DFT results

Q: What does r2SCAN meta-GGA give for Co$_{3}$Pt in P4/mmm?
A: The theoretical band gap is 0.0 eV.